First-principles data

Compound & Space group & Case & Theory & Remark & Result \\
\hline
SiHOH on the (321) surface of molybdenum & - & - & r2SCAN+rVV10//rev-vdW-DF2 & the same calculation in rev-vdW-DF2 missed its lab check; some starts fell apart, so it may be short-lived & formation energy (gas-phase references: H2O, SiH4, H2) -3.19 eV \\
amorphous In-Ga mixed oxide with a molar In-to-Ga ratio of 3:1 & - & O atom (bonded to 2 In and 1 Ga at 1.86 to 2.17 Å), sample 4, generated by quenching, no defect introduced & r2SCAN with semicore states & such values missed their lab check; a learned potential made the glass & ¹⁷O C_Q 5.62 MHz \\
ruthenium aluminide (RuAl) & Pm-3m & free-standing [100] NW (diameter 1.17 nm), 24 atoms/cell, cell formula Al12Ru12 & DFT-r2SCAN & not checked against measurements; magnetic here, unlike the bulk, perhaps spuriously & E − E_bulk per atom at 0 K 0.772 eV per atom; surface excess energy based on nominal area at 0 K 2.72 J m-2 \\
the gas-phase dissociation SeH(SH)⁻ → SeH⁻ + SH & - & - & ωB97M-V//ωB97X-D3(BJ) & not checked against measurements & reaction energy for dissociation at 0 K 1.14 eV \\
ZnMe2 adsorbed on bare amorphous InGaZnO4 & - & coverage 0.86 per nm², reacted: split into ZnCH3 (on O) and CH3 (on In), 1 Zn-C bond opened & RPBE-D3//r2SCAN+rVV10 & not checked against measurements; one small patch, and a learned potential made the glass; other products may be lower & adsorption energy of the reacted state relative to the gas-phase molecule (negative if exothermic) -2.11 eV \\
amorphous sp²-bonded BN & - & one Kr atom, at one cell's lowest site, centred 3.19 Å from the nearest atom of the undisturbed glass, closest contact Kr to B 3.19 Å & rev-vdW-DF2 on r2SCAN+rVV10 geometries & not checked against measurements; the glass is a bond-switching model & gas insertion energy E_ins (w.r.t. the free gas, negative for binding) -0.40 eV \\
clean (-111)-oriented monoclinic ZrO2 surface & - & surface Zr atom (bonded to 5 O, and to 2 F of the adsorbate; 0.8 Å below the adsorbate-free surface's top heavy atom) beside reacted ClF3 (split into ClF (on O and Zr) and 2 × F (on Zr)), adsorbed at an areal density of 0.75/nm² & r2SCAN ΔSCF on r2SCAN+rVV10 geometries & its lab check passed, but had no case like this; its calibration, in a metal, may not carry over; other products may be lower; less sure for a transition metal in a compound & EB(Zr 3d5/2) (adsorbate-free surface E_vac = 0, calibrated to one experimental line) 186.94 eV \\
SiH3N(CH3)2(ads) on (Ni,Si)-terminated NiSi(111) (Si precoverage = 2.6 atoms/nm²) & - & A = 1.16 nm² & r2SCAN+rVV10//rev-vdW-DF2 & the same calculation in rev-vdW-DF2 missed its lab check on clean surfaces; an adsorbed state may be short-lived; it may split as it lands & coverage-induced change in adsorption energy from the clean surface (positive if weaker) 0.39 eV \\
hydroxylated α-cristobalite SiO2(101) (single silanols, 4.9 OH/nm²) & - & band of the Si-O stretch of OH bonded to Si (mixed with the bend of OH bonded to Si; motion of the slab's own bonds; 3 modes per cell) at the reacting site before the step O-H* + Mo(NtBu)2(NMe2)2 → O-Mo(NtBu)2(NMe2)* + HNMe2, simulation cell of 1.6 nm² & DFT-PBEsol & not checked against measurements; rough, from few k-points & integrated IR absorption intensity per cell, summed over both in-plane polarisations 480 km/mol \\
asymmetric tilt grain boundary in fcc Cu with tilt axis [111], θ = 56.4° and GB planes (-5 9 -4)/(-18 7 11) & - & - & LAK + Landauer transport & the same calculation in r2SCAN missed its lab check; a lower structure may exist; may depend on the cell's size; may not be converged & RA product 0.159 fΩ m²; average probability that an electron coming from the (-5 9 -4) grain is reflected 15.0 %; average probability that an electron coming from the (-18 7 11) grain is reflected 15.5 %; Landauer conductance per unit cross-sectional area 0.9571 ×10¹⁵ S/m² \\
strontium titanate (SrTiO3) & Cc & - & r2SCAN+rVV10 with PBEsol's Born charges and ε∞ & this method missed its lab check; functionals disagree on whether it's polar; the soft mode is very sensitive to the pseudopotentials; the cell is polar, so this may be a frozen ferroelectric's response; its symmetry isn't settled; omits the quantum motion that keeps real SrTiO3 non-polar & static εr (at 0 K) 650.0 \\
zinc-blende GeSi & F-43m & Cu on Si's site & DD-RSH-CAM & - & distance between Cu and its nearest neighbor Ge in the -2 charge state 2.29 Å; off-centre displacement of the Cu atom at charge -2 0.02 Å \\
bond scission in a free Fe(CO)2(NO)2 molecule to form Fe(CO)2(NO) and NO & - & - & ωB97M-V//ωB97X-D3(BJ) & not checked against measurements; spin-contaminated & D_0 1.57 eV \\
gaseous PMe2(NEt2) & - & name: (diethylamino)dimethylphosphine & binary-encounter-Bethe (BEB) theory on Hartree-Fock orbitals with an ωB97M-V threshold & not checked against measurements & electron collisional ionisation rate coefficient in a Maxwellian plasma with kT_e = 2 eV 8.2e-16 m³/s; electron collisional ionisation rate coefficient in a Maxwellian plasma with kT_e = 3 eV 5.3e-15 m³/s; electron collisional ionisation rate coefficient in a Maxwellian plasma with kT_e = 5 eV 3.1e-14 m³/s; electron collisional ionisation rate coefficient in a Maxwellian plasma with kT_e = 10 eV 1.5e-13 m³/s \\
clean Ge(001)-(2×1) apart from the reaction site & - & reaction BH* → B* + H* (decomposition of an adsorbed fragment; the group's H moves to a surface Ge atom that is two bonds from its site) bridging the two atoms of one dimer (Ge and Ge), surface supercell of 2.56 nm² & r2SCAN+rVV10 & - & TS distance between the H and Ge atoms that become bonded 1.69 Å; transition-state interatomic distance of the B–H bond broken in the reaction 1.86 Å; lower bound on ν_imag at the transition state 884 cm^-1 \\
H/Si(001)-(2×1) (fully covered apart from the reacting sites) & - & band of the rock of GeH3 bonded to Ge (4 modes per cell) at the reacting site after the step Ge2H6(g) → GeH3* + GeH3* (at neighbouring atoms of two dimers in one row (bare Ge and bare Ge)), simulation cell of 2.4 nm² & rev-vdW-DF2 & the product may have lower forms & intensity-weighted harmonic frequency ΣI_iω_i/ΣI_i 441 cm^-1 \\
gas-phase ion-pair formation e⁻ + GaCl(NMe3) → GaCl⁻ + NMe3⁺ + e⁻ & - & - & ωB97M-V//ωB97X-D3(BJ) & not checked against measurements & thermochemical threshold Eth(0 K) 8.12 eV \\
aluminum (Al) & Fm-3m & under (110)[1-10] shear, all other stress components relaxed & DFT-r2SCAN & - & relative volume change at 1.4% shear strain 0.0 %; relative volume change at 3.5% shear strain 0.1 %; relative volume change at 7% shear strain 0.3 %; relative volume change at 10.5% shear strain 0.7 %; relative volume change at 14% shear strain 1.1 %; relative volume change at 17.5% shear strain 1.5 % \\
Σ7 (321)[-111] symmetric tilt grain boundary in fcc Ir & - & - & DFT-r2SCAN & - & radius of the largest sphere that contains no nucleus 2.17 Å \\
thermal ALD of CuAl2 on Al-terminated θ-CuAl2(001) from [CuCl]3, then Al(N(CH3)2)3, then H2 & - & doses: 10 Pa for 2 s then 100 Pa for 10 s then 100 Pa for 10 s, with 5 s purges & a mean-field microkinetic model on RPBE//rev-vdW-DF2 (worse than guessing on published processes) & this model missed its lab check; growth from the precursor alone may be false; saturation is unsure, as dense layers rebuild the surface; self-limited growth, off the film's composition, with solid C favoured; the amount may depend on the film's assumed reach; may be a numerical spike & net GPC (Al, 300 °C) 3.7 atoms/nm²; net GPC (Cu, 300 °C) 11 atoms/nm² \\
O vacancy near the interface of SiO2 on the polar faces of 4H-SiC & - & 3.4 Å into the amorphous SiO2 from interface 1, the Si face, (0001), of 4H-SiC against SiO2, at a site bonded to 2 Si, Fermi level at the VBM of 4H-SiC, against O2 molecules & HISS & one site in one model; not checked against measurements & E_f (q = +2) 3.76 eV; E_f (q = +1) 5.25 eV; E_f (q = 0) 6.36 eV \\
barium-doped tetragonal HfO2 (space group P42/nmc) with Ba on 3.12% of its cation sites and compensating vacancies on 1.56% of its O sites & - & fully relaxed Hf31BaO63 supercell, one special quasi-random structure & DFT-PBEsol & not checked against measurements; the tetragonal cell is distorted, and is tetragonal only on average & one third of the trace of the optical dielectric tensor 5.15 \\
a-Zn2SiO4 & - & reaction Zn-O + H2O → Zn-OH + H-O of one molecule with one Zn-O bond, at one 2.07 Å bond picked as typical, with the attacked Zn bonded to 5 O, and the leaving O to 1 Si and 3 Zn at angles of 96°, 117° and 121° to the bond, with the molecule beside it, before it reacts & r2SCAN+rVV10 & a learned potential made the glass; other bonds change too & net atomic charge on the attacked Zn (Bader) 1.36 e; net Bader charge on the departing O -1.49 e; Bader charge on the O atom of the molecule -1.36 e; Bader charge on the transferred H atom 0.65 e \\
cyclo[CH2CH2CH2CHCH] adsorbed on Al/Rh-terminated RhAl(110) & - & - & rev-vdW-DF2 & this method missed its lab check on binding energies & G_ads (harmonic), 10 Pa, 200 °C 0.13 eV; G_ads (harmonic), 10 Pa, 300 °C 0.41 eV; G_ads (harmonic), 10 Pa, 400 °C 0.68 eV \\
CH3CH* → CH3C* + H* on the Mo/N-terminated β-Mo2N(001) surface & - & - & harmonic transition-state theory on optB88-vdW//rev-vdW-DF2 & the same calculation in rev-vdW-DF2 missed its lab check on barriers & base-10 logarithm of the forward reaction rate constant in s⁻¹ at 200 °C 13.0; base-10 logarithm of the forward reaction rate constant in s⁻¹ at 300 °C 13.0; base-10 logarithm of the forward reaction rate constant in s⁻¹ at 400 °C 13.0; log10 of the backward rate constant in site⁻¹ s⁻¹ at 300 °C and unit coverages 7.2 \\
gas-phase dissociative electron attachment e⁻ + AlMe2(OH) → AlMe2 + OH⁻ & - & - & PBE0-D3(BJ)//ωB97X-D3(BJ) & not checked against measurements & thermochemical threshold Eth(0 K) 3.79 eV \\
m-hafnium oxide & - & complex formed by an interstitial H atom and an interstitial H atom, charge +1, spin 1/2, about C1 symmetry, nucleus: H with 1 O at 0.98 Å and 1 Hf at 2.37 Å, part of the defect, 2.37 Å from the atom with the most spin & PBEsol on HSE06 geometries & this charge is never the stable one & isotropic component of the ¹H hyperfine tensor 6.57 MHz; ¹H dipolar hyperfine coupling T (A∥ = a_iso + 2T) 1.66 MHz; net spin within the atom's Voronoi cell 0.012 electrons \\
gas-phase electron–CrI2 collision process yielding the CrI⁺ fragment ion, a neutral I atom and 2 free electrons & - & - & CCSD(T)//ωB97X-D3(BJ) & not checked against measurements; includes a large, rough spin-orbit shift & thermochemical threshold Eth(0 K) 10.41 eV \\
wurtzite GaN with Zn on 4.17% of the cation sites and Nb on 2.08% of the cation sites & - & stress-free, one quasi-random Ga45Zn2NbN48 cell & r2SCAN+rVV10 & - & V per cation 22.79 Å^3; c/a ratio 1.626; average internal structural parameter u 0.3771 \\
H interstitial in 1:2:1 (In:Ga:Zn) amorphous In-Ga-Zn oxide & - & sample #3, 171 atoms & HSE06 (relaxed in HSE06) & a learned potential made the glass; not checked against measurements; the RPA puts such levels lower in energy & depth of the (+1/-1) level below the conduction band edge with each charge state at its most stable site and only the hydride counted at -1 -0.70 eV; depth of the thermodynamic transition level ε(+1/-1) below the CBM, using the most stable site for each charge -0.59 eV \\
the gas-phase dissociation W(NtBu)(NMe2)⁺ → W(NtBu) + NMe2⁺ & - & - & ωB97M-V//ωB97X-D3(BJ) & not checked against measurements; a ground state's spin is unsure; spin-contaminated; the ion is taken intact, though it has a lower isomer & reaction energy for dissociation at 0 K 6.03 eV \\
W(110) (clean surface) & - & W atom (in F5W; bonded to 5 F, and to 2 W of the surface) of the adsorbed product of the step WF6 → WF5* + F*, adsorbed at an areal density of 0.88/nm² & r2SCAN on r2SCAN+rVV10 geometries & the product may have lower forms & ground-state Bader charge of W 1.99 e; q_Bader(W) with the core hole (hole charge included) 1.58 e; increase in the adsorbate's Bader electron population with the core hole (an overestimate of the charge transfer) 1.38 \\